Calculated properties

| compound | space group | case | expt. | theory | result |
|---|---|---|---|---|---|
| K2CdBr2Cl2 | C2/m | - | - | r2SCAN | highest zone-centre vibration of the computed cell 234.7 cm⁻¹ |
| InGaScAsS3 | Cm | - | - | r2SCAN | highest zone-centre vibration of the computed cell 409.4 cm⁻¹; energy of mixing from Ga2ScAsS3 and In2ScAsS3 in the Cm structure 17.69 meV/atom |
| manganese monoxide | R3m | - | MnO (Fm-3m): ordered moment 4.58 μB (for Mn) | r2SCAN | highest zone-centre vibration of the computed cell 500.7 cm⁻¹; largest spin moment on one atom 4.044 μB |
| ordered MgAu2Se1.5S2.5 | P1 | - | - | r2SCAN | highest zone-centre vibration of the computed cell 358.3 cm⁻¹; energy of mixing from MgAu2Se4 and MgAu2S4 in the I41/a structure 2.576 meV/atom |
| SrCu2O2 | I41/amd | - | - | PBEsol | highest zone-centre vibration of the computed cell 611.8 cm⁻¹ |
| Rh2As2SeS | P21 | - | - | HSE06 | highest zone-centre vibration of the computed cell 379.8 cm⁻¹; energy of mixing from RhAsS and RhAsSe in the P213 structure 12.62 meV/atom |
| AgAlSiTe3Se | P1 | - | - | r2SCAN | highest zone-centre vibration of the computed cell 380.6 cm⁻¹; energy of mixing from AgAlSiTe4 and AgAlSiSe4 in the I-4 structure 10.14 meV/atom |
| VInF3 | Pm-3m | -2% (111) biaxial strain | - | r2SCAN | highest zone-centre vibration of the computed cell 506.7 cm⁻¹; largest spin moment on one atom 2.402 μB; energy relative to the unstrained cell 2.788 meV/atom; mean in-plane stress, positive in tension -1.547 GPa |